First-principles data

At the r2SCAN+rVV10 level, rutile GeO2 with 0.9 substitutions per nm² (2 F for one O) on its originally clean (110) facet (1.07 nm² surface cell) (remark: from a provisional projection; sensitive to the slab's thickness) shows a mean F-Ge ICOHP (added F bonded to 2 Ge) of -4.32 eV and a mean F-Ge bond order ICOBI (added F bonded to 2 Ge) of 0.36.